Simulation summary

CHGNet 0.3.0+D3(BJ) (machine-learned potential) predicts that half-Heusler ScAuSn [F-43m] has a frequency of the lowest Γ-point optical mode (negative values denote imaginary frequencies) of 104.6 cm-1.
Measurements on unstrained La2O3 (P-3m1) find an electronic permittivity of 4 (from refractive index squared) and a refractive index of 2.03 (at 589 nm, only one index listed). DFT (PBE) predicts that A-La2O3 (-2% axial strain in the [0001] direction) has a frequency of the lowest Γ-point optical mode (negative values denote imaginary frequencies) of 100.5 cm-1, a mean high-frequency relative permittivity of 4.790, a long-wavelength index of refraction (isotropic average) of 2.189 and a refractive index difference ne − no of -0.017.
DFT (PBE) gives K2S3 [Cmc21] a frequency of the lowest Γ-point optical mode (negative values denote imaginary frequencies) of 56.86 cm-1.
r2SCAN meta-GGA gives lead zirconium titanium oxide (Pb2ZrTiO6) [P4/mmm, #123] a frequency of the lowest Γ-point optical mode (negative values denote imaginary frequencies) of -225.2 cm-1.
MACE-MPA-0 (machine-learned potential) predicts that GeHfO4 [P6_3mc, #186] has a frequency of the lowest Γ-point optical mode (negative values denote imaginary frequencies) of -61.59 cm-1.
CHGNet 0.3.0 (machine-learned potential) gives an isolated sheet of vanadium tin sulfide (VSnS4) (keeping the NbSnS4 lattice) a frequency of the lowest Γ-point optical mode (negative values denote imaginary frequencies) of -151.1 cm-1.
WC gives cubic perovskite CsCdF3 a frequency of the lowest Γ-point optical mode (negative values denote imaginary frequencies) of 76.14 cm-1.
SevenNet-0 (machine-learned potential) gives TiTa [Cmmm] a frequency of the lowest Γ-point optical mode (negative values denote imaginary frequencies) of 56.97 cm-1.